Q: What does ωB97X-D3(BJ) give for the gas-phase abstraction from the tantalum complex Ta(N(CH3)2)5 by H, yielding Ta(CH3NCH2)(N(CH3)2)4 and H2?
A: The distance between the C and H atoms of the reacting bond in the first reactant is 1.11 angstrom, the Mayer bond index for the C-H bond that reacts in the first reactant is 0.95, the Hirshfeld atomic charge on tantalum in reactant 1 is 0.73 e and the Hirshfeld (stockholder) charge on the carbon atom at the site of reaction in the first reactant is -0.07 e.

Task: estimate the ωB97X-D3(BJ) result for the gas-phase abstraction Co(tmeda)Cl2 + CH3 → Co(CH3N(CH2)CH2CH2N(CH3)CH3)Cl2 + CH4 (tmeda: tetramethylethylenediamine).
Answer: length of the newly formed C–H bond in the second product 1.10 angstrom, C-H Mayer BO (bond formed, product 2) 1.00 and partial atomic charge of carbon in the second product (Hirshfeld method) -0.17 e

Task: estimate the ωB97X-D3(BJ) result for the pre-reactive complex of the abstraction Ta(CH3)3Cl2 + CH3 → Ta(CH2)(CH3)2Cl2 + CH4 in the gas phase (spin doublet).
Answer: r(C–H) of the scissile bond 1.10 angstrom, Mayer bond order of the C–H bond broken in the reaction 0.95, C–H distance (bond formed in the reaction) 2.91 angstrom and Mayer bond order for the carbon–hydrogen bond established in the course of the reaction 0.00

Task: estimate the ωB97X-D3(BJ) result for the gas-phase Zn(C2H5)2 + NH2 → Zn(CH3CH)(C2H5) + NH3 abstraction transition state (along the doublet reaction coordinate).
Answer: breaking carbon–hydrogen bond distance 1.26 angstrom, C-H Mayer bond order (breaking bond) 0.58, forming N–H bond length 1.36 angstrom and forming-bond N-H Mayer BO 0.46